DFT results

crystal, space group, system, method, remark, result
the Σ39 (752)[-111] symmetric tilt grain boundary in bcc Nb, -, -, r²SCAN, not checked against measurements, "ideal work of separation referenced to relaxed pristine surfaces 3.73 J/m²; W_sep (perfect crystal, cleaved on the boundary planes) 4.82 J/m²"
clean m-ZrO₂(1̄11), -, "O atom (in C5HF6O2; bonded to C, and to Zr of the surface; one of 2 alike) of reacted hexafluoroacetylacetone (enol) (split into C5HF6O2 (on Zr) and H (on O)), coverage 0.75 per nm²", r2SCAN on r2SCAN+rVV10 geometries, other products may be lower, atoms-in-molecules (AIM) charge on O in the ground state -1.24 e; atoms-in-molecules (AIM) charge on O with the core vacancy present and its charge counted -0.75 e; adsorbate's uptake of Bader electrons in response to core ionisation (overstates the charge transfer) 0.17
"(Sr, Ta) co-doped TiO₂ in the α-PbO₂ structure (1 Sr and 2 Ta on Ti sites per 8 f.u.)", -, "lowest arrangement found, stress-free, space group C2", HSE06 on r2SCAN+rVV10 geometries, not checked against measurements; the α-PbO2-type cell is partly reconstructed; the α-PbO2-type cell's phonons weren't tested, calculated energy band gap 4.2 eV
baddeleyite-type hafnium(IV) oxide, -, "Pd(Hf), net spin 1 μB at charge +1 and 0 μB at charge 0", HSE06, such values missed their lab check, "effective phonon frequency ħΩ for charge state +1 in the +1/0 configuration coordinate diagram 24 meV; reorganisation energy λ for q = 0, starting at the q = +1 equilibrium geometry 1.03 eV; S_HR in charge state 0, from the geometry of charge state +1 31; effective phonon frequency ħΩ for charge state 0 in the +1/0 configuration coordinate diagram 27 meV; FWHM at 0 K of the luminescence from electron capture by a centre of charge +1 0.48 eV"
low-density a-InGaZnO₄ model with ρ = 5.53 g·cm⁻³, -, "O atom (bonded to 2 In, 1 Ga and 1 Zn; 3.94 Å from the defect) at an O vacancy holding one H (charge -1; as H on metal; the missing O was bonded to 2 In and 1 Zn; nearest metals In at 2.0 Å, In at 2.1 Å, Zn at 2.7 Å, Zn at 3.5 Å and In at 3.6 Å)", r²SCAN, "not checked against measurements; a learned potential made the glass; it may ionize in a larger cell; metals trap two of the electrons, and in HSE06 such forms are almost never as stable as charge +1; without the cell's charged background, about 0.2 eV higher per unit of positive charge; with the core hole its sign may differ", initial-state oxygen 1s core-electron binding energy minus its mean value in the film without defects 0.18 eV; initial-state ΔBE(O 1s) vs. the same atom without the defect 0.15 eV
hafnium zirconate (HfZrO₄), #7, "nearest-neighbor V(Zr)–F(O) pair, polar orthorhombic phase, Hf and Zr in alternate (001) planes, charge -3, on the O site with 2 Zr at 2.04 to 2.16 Å and 1 Hf at 2.13 Å", r²SCAN, "such values missed their lab check, which had only other elements", initial-state Zr 3d core-level shift ΔE_B with respect to the perfect crystal for the atom at 2.9 Å from the defect centre -0.20 eV; initial-state Zr 3d core-level shift ΔE_B with respect to the perfect crystal for the atom at 3.5 Å from the defect centre -0.76 eV
In-Zn-O in the amorphous phase (In:Zn at. ratio 1:3), -, "O atom (neighbours Zn at 1.96 Å (which has 3 O), Zn at 1.98 Å (4 O), Zn at 2.05 Å (4 O), Zn at 2.18 Å (4 O); 2.46 Å from the defect) at an O vacancy (charge +1; the missing O was bonded to 4 Zn; nearest metals Zn at 1.9 Å, Zn at 2.1 Å, Zn at 2.3 Å, Zn at 2.4 Å and Zn at 3.4 Å)", LAK on r2SCAN geometries, a learned potential made the glass; the structure isn't a minimum in HSE06; it may ionize in a larger cell; this form is never the stable one in HSE06, s-projected atomic spin population (PAW sphere) 0.008 electrons; p contribution to the atom's net spin in its projector augmented-wave (PAW) sphere 0.043 electrons
gaseous RhCp(CNMe), -, name: (cyclopentadienyl)(methyl isocyanide)rhodium, ωB97X-D3(BJ), a ground state's spin is unsure, Hirshfeld charge of the rhodium atom 0.15 e; cyclopentadienyl Hirshfeld charge q(Cp) -0.22 e; Hirshfeld charge on the methyl isocyanide ligand 0.07 e; Hirshfeld spin population ρ_spin(Rh) 1.52; Cp spin population (Hirshfeld) 0.36; Hirshfeld spin population on the methyl isocyanide ligand 0.12
the reaction Mo(PhEt)2* → Mo(cyclo[C(CHCH3)CHCHCHCHCH])(PhEt)* + H* on Mo(110) precovered with 9.1 NH per nm², -, "1.75 nm² cell, PhEt: ethylbenzene", harmonic transition-state theory on RPBE//rev-vdW-DF2, "the program warned about an electronic state; the layer rearranges into a higher form than its reference, and a lower one may exist; may be too fast, as any rise to the separated fragments isn't counted; the reactant is unbound in this method, so this means little", log10 of the forward rate constant in s⁻¹ at 200 °C -9.0; log10 of the forward rate constant in s⁻¹ at 300 °C -5.2; log10 of the forward rate constant in s⁻¹ at 400 °C -2.6
amorphous Si₃N₄ surface with 4.3 NH₂ nm⁻² and 4.3 NH nm⁻², -, "reaction N-H* + Ru(EtCp)2 → N-Ru(EtCp)* + EtCpH (Ru(EtCp)2 = bis(ethylcyclopentadienyl)ruthenium) at a full inhibitor layer of methanesulfonic acid (bound by MeSO3H + NH2* → CH3SO3* + NH3; 3.4 per nm²), less one molecule per cell,, 1.16 nm² cell", ωB97M-V//r2SCAN+rVV10, not checked against measurements; a spectator ligand has slipped on or left its metal; an unconfirmed saddle; its edge-sharing tetrahedra may be unusually reactive; one patch of a glass that a learned potential made; the slab has a lower form, "E_TS − E(separated reactants) 2.81 eV; surface reaction barrier starting from the adsorbed state 3.84 eV; increase in TS energy caused by the inhibitor, relative to the uninhibited surface, each at its best site 0.82 eV"
gas-phase reaction HN(CH3)2 + cyclo[CH2SiH2CH2SiH2] → CH3N(CH3)SiH2CH2SiH2CH3, -, second reactant: a molecular model of a carbosilane ring of two Si; surface modeled: a low-k organosilicate, PW6B95-D3(BJ)//ωB97X-D3(BJ), not checked against measurements, enthalpy of reaction at 298 K -129.6 kJ/mol
otherwise clean (101̄0)-oriented GaN surface, -, "reaction CH3* + H* → CH4(g) (recombinative desorption) at two top atoms that surface each other across a trough (Ga-CH3 and N-H), 1.32 nm² cell", r2SCAN+rVV10, -, Bader atomic charge Q(Ga) of the reacting atom in the transition-state structure 1.63 e; Bader atomic charge Q(N) of the reacting atom in the transition-state structure -1.57 e; Bader atomic charge Q(H) of the reacting atom in the transition-state structure 0.38 e; Bader atomic charge Q(C) of the reacting atom in the transition-state structure -0.48 e